Within PET-OMAD-S (machine-learned potential), Ag3Cu [P4/mmm] is found to have an elastic constant C44 of 55.69 GPa, a Poisson's ratio (Hill average) of 0.356, a longitudinal speed of sound in a polycrystal of 4.031 km/s, a transverse speed of sound in a polycrystal of 1.904 km/s and an elastic Debye temperature of 256.8 K.
CaAl2Se4 [I-42m] was studied in PBEsol, where its elastic constant C44 equals -2.18 GPa.
Within PET-MAD-S 1.6 (machine-learned potential), Al3AgMg3Ge2 [#189] is found to have an elastic constant C44 of 29.39 GPa, a Poisson's ratio (Hill average) of 0.307, a longitudinal speed of sound in a polycrystal of 5.134 km/s, a transverse speed of sound in a polycrystal of 2.706 km/s and an elastic Debye temperature of 342.9 K.
AlPtSi [#216] was studied in PBEsol, where its elastic constant C44 equals 53.54 GPa, its Poisson's ratio (Hill average) equals 0.385, its longitudinal speed of sound in a polycrystal equals 4.984 km/s, its transverse speed of sound in a polycrystal equals 2.158 km/s and its elastic Debye temperature equals 286.9 K.
CdNaAgSiS4 [#82] was studied in MACE-MPA-0 (machine-learned potential), where its elastic constant C44 equals 14.38 GPa, its Poisson's ratio (Hill average) equals 0.360, its longitudinal speed of sound in a polycrystal equals 4.280 km/s, its transverse speed of sound in a polycrystal equals 1.999 km/s and its elastic Debye temperature equals 232.4 K.
PbSi4C5 [#119] was studied in PET-MAD-S 1.6+D3(BJ) (machine-learned potential), where its elastic constant C44 equals 163.4 GPa, its Poisson's ratio (Hill average) equals 0.207, its longitudinal speed of sound in a polycrystal equals 8.331 km/s, its transverse speed of sound in a polycrystal equals 5.065 km/s and its elastic Debye temperature equals 735.1 K.
Within PET-OMAD-S (machine-learned potential), CsLaSeTe [R3m] is found to have an elastic constant C44 of 17.35 GPa, a Poisson's ratio (Hill average) of 0.298, a longitudinal speed of sound in a polycrystal of 3.004 km/s, a transverse speed of sound in a polycrystal of 1.610 km/s and an elastic Debye temperature of 159.1 K.
Within MACE-MPA-0 (machine-learned potential), AgSO4 [#82] (remark: doubtful: it relaxed to a cell whose proportions differ from the given one's by over 8%) is found to have an elastic constant C44 of 11.81 GPa, a Poisson's ratio (Hill average) of 0.209, a longitudinal speed of sound in a polycrystal of 2.967 km/s, a transverse speed of sound in a polycrystal of 1.799 km/s and an elastic Debye temperature of 236.2 K.